First-principles data

compound & symmetry & case & functional & remark & result \\
\hline
Pt$_{6}$PdAl & No. 123 & neutral platinum-on-aluminum antisite defect (Pt$_\text{Al}$), 32-atom cell & TPSS & - & DOS within ~0.4 eV of E$_{F}$ 1.040 states/eV per atom \\
Li$_{2}$PdSb & No. 216 & neutral lithium monovacancy (V$_\text{Li}$) (next to 4 Li and 4 Pd), 32-atom cell, from the pure elements & PBEsol & - & defect formation enthalpy ΔH$_{f}$ 1.48 eV \\
tetragonal CsO$_{2}$ & - & neutral oxygen monovacancy (V$_\text{O}$), 24-atom cell & r2SCAN & - & DOS within ~0.4 eV of E$_{F}$ 1.759 states/eV per atom \\
Cd$_{3}$Zn$_{5}$Se$_{8}$ & No. 25 & neutral zinc monovacancy (V$_\text{Zn}$) (site 5 of 5), 32-atom cell & PBEsol & doubtful: the moment doesn't fit the electron count, so bands are partly filled on this k-mesh & cell spin magnetic moment 0.731 μ_B; largest local spin magnetic moment μ$_{spin}$ 0.140 μ_B \\
Ca$_{2}$PdCuP$_{2}$ & No. 187 & - & OFR2 & doubtful & DOS within ~0.4 eV of E$_{F}$ 0.264 states/eV per atom \\
Cd4HgSTe4 & R3m & (11-20) surface, 9.0 Å film & PBEsol & - & valence band maximum below the vacuum level 5.29 eV \\
RhAgAuZn$_{3}$ & No. 139 & - & r2SCAN & - & volumetric mass density 11.30 g cm⁻³; mean nearest-neighbour (NN) spacing 2.643 Å; lattice parameter a 4.247 Å; c-axis lattice parameter 19.68 Å; mean Au–neighbor distance (14 nearest neighbors) 2.904 Å; mean Ag–neighbor distance (14 nearest neighbors) 2.898 Å \\
Ti$_{11}$Sb$_{5}$ & No. 5 & neutral nitrogen interstitial (N$_\text{i}$), 32-atom cell, Sb-rich & HSE06 & doubtful: it includes the strain energy of another functional's geometry & defect formation enthalpy ΔH$_{f}$ -2.13 eV \\
In6As5P & P31m & - & r2SCAN & - & V/N 28.0 Å^3/atom \\
Mg$_{2}$Ru$_{2}$Sn & - & (100) slab, about 10 Å thick (on the ordered crystal's own axes), with Zn for the outermost Mg & HSE06 & doubtful: the cells may be in different spin or electronic states, so their differences needn't come from the stated change & DOS within ~0.2 eV of E$_{F}$ 0.365 states/eV per atom \\
KTlTeSe$_{4}$ & No. 8 & neutral tellurium monovacancy (V$_\text{Te}$), 28-atom cell & r2SCAN & - & calculated largest E$_{g}$ near the Fermi energy 0.863 eV; calculated E$_{gap}$ (HOMO-LUMO) 0.000 eV \\
Ni$_{6}$In$_{2}$SnSb & No. 3 & - & HSE12 & - & DOS within ~0.4 eV of E$_{F}$ 0.343 states/eV per atom \\
YSc$_{4}$InN$_{6}$ & No. 156 & neutral scandium monovacancy (V$_\text{Sc}$) (site 1 of 4), 36-atom cell, from the pure elements & PBEsol & - & defect formation enthalpy ΔH$_{f}$ 9.49 eV \\
CdHg$_{3}$ZnS$_{5}$ & No. 8 & neutral sulfur monovacancy (V$_\text{S}$) (site 2 of 5), 30-atom cell, from the pure elements & PET-MAD-S 1.6 (machine-learned potential) & - & defect formation enthalpy ΔH$_{f}$ 1.58 eV \\
B$_{5}$N$_{2}$P$_{2}$As & No. 119 & aluminum replacing boron (Al$_\text{B}$) (next to 2 N), 1 in 25 & r2SCAN+D3(BJ) & - & substitutional energy -0.27 eV \\
(1 0 1)-oriented Au$_{5}$Sn$_{4}$ surface & No. 87 & 11.3 Å film & PBEsol & doubtful & DOS within ~0.2 eV of E$_{F}$ 0.353 states/eV per atom \\
Hf$_{4}$CuZn & No. 123 & - & revTPSS & - & DOS within ~0.4 eV of E$_{F}$ 0.689 states/eV per atom \\
(0 1 0)-oriented BeHgS$_{2}$ surface & No. 31 & 7.6 Å film & PET-MAD-S 1.6 (machine-learned potential) & - & surface energy σ 0.33 J m-2 \\
CsLaPbF$_{6}$ & No. 143 & neutral fluorine monovacancy (V$_\text{F}$) (4-fold site), 27-atom cell & r2SCAN & - & cell spin magnetic moment 1 μ_B; largest local spin magnetic moment μ$_{spin}$ 0.118 μ_B \\
CsLiCdTe$_{2}$ & No. 119 & - & r2SCAN & - & hole eff. mass (directional harmonic avg.) 0.536 m0; Hill-averaged shear modulus G$_{H}$ 11.96 GPa; E$_{Hill}$ 29.81 GPa; c$_{11}$ 44.21 GPa; c$_{12}$ 7.26 GPa; c$_{13}$ 11.54 GPa \\
La6IrRhO14 & C2/m & - & PBEsol & doubtful & mean Ir–neighbor distance (6 nearest neighbors) 1.955 Å; mean Rh–neighbor distance (6 nearest neighbors) 1.996 Å \\
Pt$_{2}$SSe$_{2}$Te & No. 4 & freestanding sheet, 2 layers & HSE06 & - & calculated minimum direct band gap 2.010 eV; hole eff. mass (directional harmonic avg.) 0.856 m0 \\
(1 0 0)-oriented TiV$_{2}$Mn surface & No. 71 & 7.3 Å film & PBEsol & - & magnetic moment per atom 0.40 μB per atom \\
Ca3BPO3 & P63/mmc & Ni substituting for B, 1 in 6 & r2SCAN & - & lattice parameter a 5.118 Å; c-axis lattice parameter 11.83 Å; avg. dopant–NN distance (3 neighbors) 1.873 Å; per-atom volume change ΔV/V$_{0}$ 2.264 % \\